rock-salt ZrN (space group Fm-3m) by r2SCAN+rVV10 -> net magnetization 0.00 Bohr magnetons per atom
Sr5Fe5O14 (space group Pmmm) by r²SCAN -> ΔHf -2.32 eV per atom
gallium(III) selenide (space group R-3m) by r2SCAN+rVV10 -> energy of exfoliation 19.2 meV/Å²
RbMg(CO3)F (space group P-62m) by DD-r2SCANH with spin-orbit coupling -> computed E_gap 9.56 eV
La2MgGeO6 (space group P2_1/c) by HSE -> volume 11.7 A^3/atom
CrVO3 (space group R3c) by r2SCAN+U -> volume 9.9 A^3/atom
Sc2GeO5 (space group C2/c) by r²SCAN -> hole polaron level depth (ε_pol − E_VBM) 2.03 eV, hole self-trapping energy 0.75 eV
NiS2O6F2 (space group P-3) by r2SCAN+U+rVV10 -> energy of exfoliation 12.58 meV/Å²
W6Mo (space group R-3) by r²SCAN -> ρ_calc 17.92 g/cm^3, E_hull (compound itself excluded from the hull) 4 meV per atom, E_coh 7.63 eV per atom, density of states at the Fermi level 0.40 per eV per atom
LaIr5 (space group P6/mmm) by GGA-PBEsol -> incompressibility 247 GPa
T2-MgAl2C2 by the study of doping limits (r2SCAN, against HSE06's band edges) -> n-type pinning energy below the CBM 0.22 eV, lowest Fermi level attainable by p-type doping, referenced to the VBM -0.08 eV, larger of the n-type and p-type doping limits 0.22 eV
D-type erbium disilicate by r²SCAN (remark: 4f moments left out) -> net magnetization 0.00 Bohr magnetons per atom